Calculated properties

With RPBE//r²SCAN+rVV10, we obtain for the etch step (*O)2SiF2 + HF(g) → (*O)SiF3 + *OH (HF breaking the Si-O back bond; once the site has reacted with 1 HF) on OH-terminated a-SiO2, 4.1 OH/nm² (site with one Si atom initially bonded to two F (1.57, 1.57 Å) and two O (1.61, 1.61 Å), 1.45 nm² surface cell) (remark: not checked against measurements; one patch of a glass that a learned potential made; one site of one small amorphous model; the surface is metastable, as it has a lower form) a ΔE_ads before reaction (negative if bound) of -0.33 eV, a reaction energy from the separated reactants to the product of -0.37 eV and an energy change of reaction from isolated reactants to product, best site found of -0.44 eV. Calculations on the reaction Si3H8(g) → SiH(SiH3)2* + H* (dissociative adsorption) at the two atoms of the upper terrace's last dimer (bare Si and bare Si) on clean silicon (001) 2×1 surface with SB steps of the rebonded type (periodic surface cell, 4.73 nm²) with HSE06-D3(BJ)//r²SCAN+rVV10 (remark: not checked against measurements; the steps were kept buckled, though a level form with spins is lower in some methods) yield an adsorption energy of the reactant before it reacts (negative values mean binding) of -1.14 eV and a reaction energy relative to the separated reactants of -2.74 eV.